PBEsol+SOC predicts that TiGeO$_4$ (space group I$\bar{4}$m2) (at the lattice parameters of TiVO$_4$) has a calculated band gap of 2.35 eV.
PBEsol predicts that NbMoCo (space group Cm) (I4mm order) has a calculated band gap of 0.00 eV.
rev-vdW-DF2 gives NaSr$_2$Pb$_2$B$_3$N$_6$ (space group Fmmm) a calculated band gap of 0.83 eV.
r2SCAN+D3(BJ) predicts that Ga$_7$AlSe$_5$S$_3$ (space group P3m1) has a calculated band gap of 1.54 eV.
HSE06 gives UAg$_2$Ge$_2$ (space group I4/mmm) a calculated band gap of 0.00 eV.
HSE06 predicts that Cu$_2$ZnSi$_2$ (space group C2/m) (at the lattice parameters of Ag$_2$ZnSi$_2$) has a calculated band gap of 0.00 eV.
r2SCAN gives Ga$_4$Al$_4$AsPSb$_6$ (space group Cm) (at p = 1.5 GPa) a calculated band gap of 0.00 eV.
r2SCAN gives Pd3Cu2In2 (space group R-3m) (-1% biaxial strain in the (0001) plane) a calculated band gap of 0.00 eV.